First-principles data

Formula, Space group, Method, Remark, Highest optical phonon frequency at Γ [cm⁻¹]
PtNi2Ge3 (platinum nickel germanide), No. 123, PET-OMat-S (machine-learned potential), without LO-TO splitting, 184
SrMgPd2Zn intermetallic, No. 119, PET-MAD-S 1.6 (machine-learned potential), without LO-TO splitting, 266